Calculated properties

Calculations on the etch step *ReO3 + *F → ReO3F(g) (the Re is an adatom, and takes F from the terrace) on Re(0001) with 1.0 F per nm² on its terrace (1.05 nm² cell) with r2SCAN+rVV10 yield a rhenium-fluorine distance in the transition-state geometry, for the bond that forms of 2.33 Å, a r‡(Re-F), shorter of two cleaved bonds of 2.84 Å, a Re–F distance at the saddle point, longer of two bonds broken by the reaction of 3.41 Å and a lower bound on the imaginary frequency of the transition state of 105 cm^-1.